1. trigonal Se (P3121), neutral O interstitial, 27-atom cell: HSE06@PBE calculated maximum bandgap in the neighbourhood of the Fermi energy 1.744 eV, calculated E_gap (HOMO-LUMO) 1.744 eV [experiment: undoped Se (P3121): band gap = 1.8 eV (298 K)]
2. CdHgTe2 (R3m, rhombohedral): PET-OMat-S+D3(BJ) (machine-learned potential) mean atomic volume 35.0 Å3/atom
3. HfZrSi2O8 (I-4m2, tetragonal): DFT-PBE calculated maximum bandgap in the neighbourhood of the Fermi energy 4.664 eV, calculated E_gap (HOMO-LUMO) 4.664 eV
4. GaAl2N3 (Cm, monoclinic): revPBE (remark: doubtful: it includes the strain energy of another functional's geometry) formation energy -0.95 eV atom⁻¹
5. CuAl2-type FeSn2: DFT-PBEsol (remark: not the ground state) unit-cell parameter a 6.434 angstrom, lattice constant c 5.253 angstrom, crystallographic density D_x 8.958 g/cm³, average nearest-neighbor distance 2.705 angstrom, shortest interatomic distance 2.626 angstrom [experiment: a = 6.533, c = 5.321 Å (CuAl2 type)]
6. CsGaS2-mC16, neutral Ga-site vacancy, 32-site supercell: DFT-PBE mean outward NN displacement Δr around the defect -0.121 angstrom, largest atomic shift in the host crystal 0.889 angstrom
7. InCl (Cmcm, orthorhombic), (100) facet, 6.4 Å thick: DFT (LDA) EA 3.63 eV
8. Hf4Se3S5 (Cm, monoclinic), free-standing 2D crystal, 1 monolayer: HSE06@PBE EA 4.80 eV